Calculated properties

r2SCAN with semicore states predicts that an O atom (bonded to 2 In and 1 Ga at 1.83 to 2.07 Å) in amorphous InGaZnO4 (defect-free, quenched sample 3) (remark: such values missed their lab check; a learned potential made the glass) has an electric quadrupole coupling constant C_Q of the O-17 nucleus of 5.20 MHz.